First-principles data

[PBEsol+D3(BJ)] Rb2NaLi3H6 (No. 5) (remark: doubtful: it includes the strain energy of another functional's geometry): ΔH_mix relative to RbNa2H3 (Immm) and RbLi2H3 (Immm) = 10.49 meV per atom
[r2SCAN+D3(BJ)] RbNaLiH3 (No. 44) (remark: doubtful: the cell and its end members may not have kept one structure): ΔH_mix relative to RbNa2H3 (Immm) and RbLi2H3 (Immm) = 16.76 meV per atom
[WC] Rb2Na3LiH6 (No. 5) (remark: doubtful: it includes the strain energy of another functional's geometry): ΔH_mix relative to RbNa2H3 (Immm) and RbLi2H3 (Immm) = 11.25 meV per atom